Simulation summary

Formula & Case & Method & Mean electron mass [electron masses] & measured \\
\hline
brookite TiO₂ & biaxially strained by +0.8% in the (010) plane & PBEsol & 1.34 & unstrained TiO2 (anatase, I41/amd): electron mass = 1 m_e (smallest effective mass, slightly oxygen-deficient) \\